First-principles data

CdS (P63mc, No. 186), (10-10) slab, terminated by CdS over CdS / r2SCAN+rVV10 / tensile surface stress averaged over directions 0.0 N/m
AgSbF6 (Ia-3, No. 206), fluorine-site oxygen / r2SCAN with HSE06 band edges (remark: further charges may be stable) / transition level above valence band (0/-1) 2.30 eV / transition level below conduction band (0/-1) 1.43 eV